First-principles data

Mo grain-boundary diffusion in fcc Ir along the Σ5 (210)[001] symmetric tilt boundary | RPBE (remark: the same calculation in r2SCAN missed its lab check) | ΔE<sub>sub</sub> of Mo relative to the most stable Mo state there: 0.00 eV | relative stability of the Mo_Ir–V_Ir pair (energy above the most stable Mo state there): 1.15 eV | ΔE<sub>int</sub> for Mo (interstitial or interstitialcy, relative to the most stable Mo state there): 1.71 eV
β-ZrF<sub>4</sub> (-111) facet, reaction Zr* + 4 F* + 2 SiI4(g) → Zr vacancy + ZrF2I2(g) + 2 SiFI3(g) at a top Zr atom (originally bonded to 6 F), 1.80 nm² cell | r2SCAN+rVV10 (remark: this method missed its lab check on which materials etch) | overall reaction energy per removed atom: 2.20 eV
disilicon dinitride oxide (Cmc2<sub>1</sub>), Ni substituting for Si, charge +1, spin 5/2, about C1 symmetry, nucleus: O with 1 Si at 1.61 Å and 1 Ni at 1.75 Å, 1.75 Å from the atom with the most spin | PBEsol on HSE06 geometries | a<sub>iso</sub>(¹⁷O): -12.2 MHz | axial component of the ¹⁷O hyperfine tensor, (A∥ − A<sub>iso</sub>)/2: -2.98 MHz | oxygen-17 quadrupole coupling constant (QCC): -3.06 MHz | N↑ − N↓ in the atom's Voronoi cell: 0.327 electrons
aluminum (Fm-3m), random substitution of aluminum by molybdenum, 2.9 per 100 lattice sites | r2SCAN on PBEsol geometries | density of states at the Fermi level: 0.38 states/(eV atom)
reaction H2* → 2 H* on Si-terminated PtSi(011) (axes b < a < c) precovered with 5.1 H per nm², 1.58 nm² cell | rev-vdW-DF2 | d<sub>TS</sub>(H–H) of the breaking bond: 1.21 Å | absolute value of the transition-state imaginary frequency, frozen slab: 878 cm⁻¹ | net adsorbate charge at the transition state from Bader analysis: 0.02 e | ΔZPE‡ (forward): -0.01 eV
AlIr (Pm-3m), vacancy-mediated Y diffusion, on Ir's site, paired with a vacancy of Ir | RPBE on r2SCAN geometries (remark: not checked against measurements; an upper bound; activation energies built on it missed their lab check) | E<sub>m</sub> (3D): 3.74 eV | highest transition-state energy among the impurity hops, referenced to the ground-state impurity–vacancy complex: 1.36 eV
amorphous phase of In-Ga-Zn-O with 1:2:1 cation stoichiometry, In atom (bonded to 5 O; to 6 O without the defect; 2.41 Å from the defect) at an O vacancy (charge 0; the missing O was bonded to 2 In and 1 Ga; nearest metals Zn at 1.5 Å, Ga at 1.8 Å, In at 2.2 Å, In at 2.4 Å and In at 3.7 Å) | LAK on r2SCAN geometries (remark: such values missed their lab check, which had only other elements; a learned potential made the glass) | ¹¹⁵In quadrupolar coupling constant C_Q: -54 MHz
ligand elimination from Al(N(CH<sub>3</sub>)<sub>2</sub>)3* to Al(N(CH<sub>3</sub>)<sub>2</sub>)2* + N(CH<sub>3</sub>)<sub>2</sub>* on the CO-covered (8.5 per nm²) Al/Ni-terminated (110) face of NiAl, 1.64 nm² cell | RPBE//rev-vdW-DF2 (remark: the surface itself rearranges; it binds differently on the clean surface) | ΔE<sub>a</sub>,app (covered − clean), with gas-phase reference states: 2.79 eV
Hf<sub>0.5</sub>Zr<sub>0.5</sub>O<sub>2</sub>:Ca (Pca2₁, 6.25% cation-site substitution, 3.12% of O sites vacant for charge balance), clamped to the polar phase's (001) plane at 0% biaxial strain, in its own lowest orientation, one quasi-random Hf15Zr15Ca2O62 cell | r2SCAN meta-GGA (remark: not checked against measurements) | energy relative to the polar o-phase (Pca2_1) film: 0.0 meV per formula unit
the gas-phase ligand exchange Rh(EtCp)(CO)2 + Al(CH3)3 → Rh(CH3)(CO)2 + Al(EtCp)(CH3)2 | r2SCAN-D4//ωB97X-D3(BJ) (remark: not checked against measurements) | enthalpy of reaction at 298 K: 153.3 kJ/mol
Al<sub>2</sub>O<sub>3</sub>/Ge(001), Al atom (bonded to 4 O at 1.87 to 2.08 Å; 1.7 Å from the defect's centre; 5.1 Å into the amorphous Al2O3 from the interface) at an O vacancy (charge 0; 3.5 Å into the amorphous Al2O3 from the interface) in a stack | HSE06 ΔSCF (remark: atoms' shifts narrowly missed their lab check; one small model of the interface; the frozen core made Al's shifts 12% off in test molecules) | Al 2p chemical shift relative to the same atom in the absence of the defect: -0.50 eV
monoclinic gallium oxide, Li substituting for Ga paired with S substituting for O, charge +2, at a 6-fold site of Ga and a 4-fold site of O, C1 but nearly Cs symmetry, atom: the defect's Li, with 4 O, 1 S and 2 Ga as neighbours | r2SCAN meta-GGA | on-site force constant along the stiffest axis (all other atoms fixed): 10.1 eV/Å² | self-force constant along the middle principal axis with the rest of the lattice frozen: 7.58 eV/Å² | self-force constant along the softest principal axis with the rest of the lattice frozen: 5.65 eV/Å²